| formula | space group | system | theory | remark | result |
|---|---|---|---|---|---|
| single F-for-O substitution in an amorphous oxide with cation composition In:Ga:Zn = 1:3:2 | - | - | DD-PBE0 | a learned potential made the glass; not checked against measurements | standard deviation over sites of the Fermi level, counted upwards from the conduction band minimum, at which the ion takes two electrons and parts into a neutral O vacancy and a distant ion (charge +1) 0.19 eV |
| alpha-quartz SiO2 | No. 154 | pair made of phosphorus on the silicon site and gallium on the silicon site, charge +1, spin 1/2, about C1 symmetry, nucleus: Ga with 4 O at 1.75 to 1.92 Å, part of the defect, 1.92 Å from the atom with the most spin | PBEsol on HSE06 geometries | HSE06, which gave the structure, may spread the hole too far; the isotropic part lacks core polarization | isotropic hyperfine parameter a(⁶⁹Ga) -70.6 MHz; Ga-69 dipolar hyperfine constant A_dip (A∥ = A_iso + 2A_dip) 2.17 MHz |
| NiAl | Pm-3m | He trapped at a vacancy of Al, He next to 7 Al and 7 Ni, one Ni atom moved from its own site to a site of Al | r²SCAN | - | closest He-Al contact 2.42 Å; closest He-Ni contact 2.45 Å; He offset from the closest perfect-lattice Ni position (a vacancy) 0.02 Å |
| alpha-Al2O3 | R-3c | C on Al's site next to a vacancy of O, net spin 2 μB at charge -1 and 1 μB at charge -2 | r²SCAN | the same atoms are lower as another defect; it has rearranged away from the named sites | configuration coordinate displacement ΔQ for the -1/-2 transition 1.54 amu^½ Å; ΔR_max between charge states -1 and -2 0.27 Å |
| 2H-MoTe2 | P63/mmc | vanadium (V, which isn't a vacancy) on Mo's site | DD-RSH-CAM | this method missed its lab check | highest stable charge state 0.00 e; lowest stable charge state -1 e |
| hydroxylated wurtzite ZnO(0001) (5.6 bridging OH/nm²) | - | surface Zn atom (bonded to 3 O, and to C of the adsorbate; 1.1 Å below the adsorbate-free surface's top heavy atom) beside intact adsorbed C2H4, coverage 0.92 per nm² | r2SCAN ΔSCF on r2SCAN+rVV10 geometries | the slab has an unscreened polarization field; the slab's own field lowers the top's lines by roughly 0.2 eV against the substrate's; its calibration, in a metal, may not carry over; a bond of the surface opens | Zn 2p3/2 core ionization energy (relative to the vacuum level of the surface with no adsorbate, calibrated using one experimental peak) 1023.70 eV |
| orthorhombic (Pca2_1) Hf0.5Zr0.5O2(001) ferroelectric capacitor with Ta-terminated TaN(111) electrodes at zero bias | - | 8 cation planes thick, ordered alloy, rock-salt TaN strained to fit the film, abrupt single-domain model, polarization counted from cubic fluorite, with 1/2 F added for each outermost cation at its top interface, polarized toward the top interface | r2SCAN+rVV10 | not checked against measurements | mean out-of-plane polar shift between the cation and anion sublattices in the bulk 0.29 Å |
| Si3N4/Si(001) stack | - | Si atom (bonded to 3 Si at 2.37 to 2.43 Å; 3.6 Å from the defect's centre; 9.3 Å into the Si from the other interface) at a Si vacancy (charge -2; 9.3 Å into the Si from the interface) in a stack | r2SCAN ΔSCF on HSE06 geometries | atoms' shifts narrowly missed their lab check; one small model of the interface; the frozen core made Si's shifts 12% too large in test molecules; not converged with the cell's size | BE(Si 2p) − mean BE(Si 2p inside defect-free Si) -1.05 eV |
| Si on Ga's site with added H near the interface of Al2O3 on Al0.25Ga0.75N(0001) | - | 3.4 Å into the Al0.25Ga0.75N from interface 1, the Ga face, (0001), of Al0.25Ga0.75N against Al2O3 | r²SCAN | one site in one model; a metastable level in HSE06; the passivant doesn't stay bonded at the defect; the same calculation in HSE06 missed its lab check | Fermi level position above the Al0.25Ga0.75N VBM where the stable charge state changes between +2 and +1 2.34 eV; Fermi level position above the Al0.25Ga0.75N VBM where the stable charge state changes between +1 and 0 1.72 eV |
| monoclinic HfO2 | P21/c | Si on Hf's site next to Zr on Hf's site, charge -1, spin 1/2, about C1 symmetry, nucleus: O with 3 Hf at 2.05 to 2.15 Å, 2.75 Å from the atom with the most spin | DD-PBE0 on HSE06 geometries | - | ¹⁷O A_iso -29.5 MHz; electron–nuclear dipolar coupling constant T for ¹⁷O (A∥ = A_iso + 2T) -2.97 MHz; ¹⁷O nuclear quadrupole coupling e²Qq/h -0.87 MHz; spin density integrated over the atom's Voronoi cell 0.036 electrons |
| Sr/Si co-doped zinc-blende AlN (8.33% Sr and 8.33% Si, as fractions of cation sites) | - | stress-free, one quasi-random Al40Sr4Si4N48 cell | r2SCAN+rVV10 | - | Al effective coordination number 3.9; mean bond length at Al sites 1.899 Å; Si effective coordination number 3.9; mean bond length at Si sites 1.786 Å; Sr effective coordination number 4.0; mean bond length at Sr sites 2.340 Å |
| Si2N2O | No. 36 | pair made of a missing oxygen atom and aluminum on the silicon site, in its lowest form at each charge | r²SCAN | not checked against measurements | relaxation volume of the defect with charge +1, electron chemical potential at the VBM 8.5 Å3; relaxation volume at charge +1, Fermi level at the bottom of the conduction band 19.1 Å3; ∂E^f/∂ε_biax, (001) plane, tensile ε > 0, q = +1, EF = VBM -70 meV/%; strain sensitivity of the charged-state formation energy at the VBM, q = +1, uniaxial tensile stress along [100], signed per unit tensile strain 57 meV/% |
| a-InGaZnO (In:Ga:Zn = 1:2:1) | - | Ga atom (with a share of the trapped electrons; neighbours O at 1.89, 1.92 and 1.95 Å; nearest metal Ga at 2.46 Å; 4.03 Å from the defect) at interstitial H (charge -1; as a hydroxyl; nearest metals In at 2.7 Å, In at 2.9 Å, Ga at 3.1 Å, Ga at 3.2 Å and In at 3.2 Å) | r²SCAN | a learned potential made the glass; metals trap two of the electrons, and in HSE06 such forms are almost never as stable as charge +1; includes a lasting rearrangement of the glass | defect-induced increase in the s-electron population of the atom's sphere 0.10 |
| clean (111) surface of copper | - | I atom (bonded to 3 Cu of the surface; one of 3 alike) of reacted SbI3 (split into Sb (on Cu) and 3 × I (on Cu)), coverage 1.14 per nm² | r2SCAN ΔSCF on r2SCAN+rVV10 geometries | not checked against measurements; other products may be lower | BE(I 3d5/2) + Φ(adsorbate-free surface) − BE(I 3d5/2, I bonded to Sb in SbI3 gas) -1.91 eV; I 3d5/2 BE shift, initial-state part (adsorbate-free surface WF added, reference: I bonded to Sb in gas-phase SbI3) 0.43 eV; I 3d5/2 BE shift due to final-state effects, referenced to I bound to Sb in SbI3 vapor (WF of the adsorbate-free surface added to the BE) -2.34 eV |
| HfC | No. 225 | vacancy-mediated zirconium diffusion, on Hf's site, paired with a vacancy of Hf | RPBE on r2SCAN geometries | not checked against measurements | binding energy of the solute–vacancy pair (positive values mean binding) 0.05 eV |
| SiH3CH3 adsorbed on the CO-precovered (8.6 nm⁻²), Ni/Si-terminated NiSi(111) surface | - | 1.16 nm² cell | rev-vdW-DF2 | the surface itself rearranges | sum of net atomic Bader charges over the adsorbate 0.03 e; ΔΦ_ads -0.31 eV; harmonic ν_max of the adsorbate 3032 cm^-1 |